Calculated properties

Ba<sub>3</sub>SrZr<sub>4</sub>O<sub>12</sub> (Pm) by DFT (PBE) -> electron effective mass m* 0.57 m₀
HfGeSi<sub>4</sub>N<sub>8</sub> (Pm) by DFT (PBEsol) -> electron effective mass m* 0.57 m₀
HfSn<sub>2</sub>S<sub>4</sub>Se<sub>2</sub> (Cm) by PBE+D3(BJ) -> electron effective mass m* 0.76 m₀
Al6Ga2Te3Se5 (Pm) by PBE+D3(BJ) (remark: doubtful) -> electron effective mass m* 0.44 m₀
Cd<sub>4</sub>ZnS<sub>3</sub>Se<sub>2</sub> (Cm) by DFT (PBEsol) -> electron effective mass m* 0.09 m₀
ZnCd3P8 (C222) by DFT (PBEsol) -> electron effective mass m* 0.29 m₀
WSSe (P-3m1), 2D sheet, 3-layer stack by DFT-LDA -> electron effective mass m* 0.57 m₀
InGaAlAs<sub>3</sub> (Imm2) by RPBE -> electron effective mass m* 0.03 m₀
aluminium niobate (Pnc2) by DFT-LDA (remark: doubtful) -> electron effective mass m* 3.16 m₀
silicon disulfide (P2<sub>1</sub>/c) by PBE+D3 -> electron effective mass m* 0.55 m₀
Ba<sub>2</sub>SiGeO<sub>6</sub> (P2<sub>1</sub>) by vdW-DF-cx -> electron effective mass m* 0.45 m₀
TiGeSi2N4O2 (P1) by DFT (PBE) -> electron effective mass m* 1.99 m₀